According to rev-vdW-DF2//r²SCAN+rVV10, the reaction O-H* + Hf(MeCp)2Me2 → O-Hf(MeCp)Me2* + MeCpH (Hf(MeCp)2Me2 = dimethylbis(methylcyclopentadienyl)hafnium) on amorphous SiO2 with 4.1 OH per nm² (1.45 nm² cell) (remark: r2SCAN+rVV10 missed its lab check on barriers; one patch of a glass that a learned potential made; the saddle may be that of another motion; the slab has a lower form) has an activation barrier (from the adsorbed state) of 1.29 eV and a transition-state energy (relative to the separated reactants) of 0.35 eV. At the HSE06 on r²SCAN+rVV10 geometries level, brookite TiO2 with 5 Ge for Ti in 8 formula units (one quasi-random cell, stress-free) (remark: the same calculation in r2SCAN+rVV10 missed its lab check; these methods wrongly put other TiO2 phases below rutile; the brookite cell's phonons weren't tested) shows an energy relative to the rutile phase of 59.6 meV per formula unit. According to LAK on r²SCAN geometries, an O atom (bonded to 1 Ga and 3 Zn; 3.17 Å from the defect) at an O vacancy holding two H (charge +2; as one H on metal and a hydroxyl; the missing O was bonded to 1 Ga and 3 Zn; nearest metals Ga at 1.8 Å, Zn at 2.1 Å, Zn at 2.3 Å, Zn at 2.8 Å and Zn at 3.3 Å) in amorphous 1:3:6 indium-gallium-zinc oxide (remark: such values missed their lab check; a learned potential made the glass; the structure isn't a minimum in HSE06) has a quadrupole coupling C_Q of ¹⁷O of -2.56 MHz. According to B2GP-PLYP-D3(BJ)//ωB97X-D3(BJ), the gas-phase ion-pair formation e⁻ + Zr(NH2)(NMe2) → Zr(NH2)⁺ + NMe2⁻ + e⁻ (remark: not checked against measurements; a ground state's spin is unsure) has a thermochemical threshold energy at 0 K of 9.41 eV.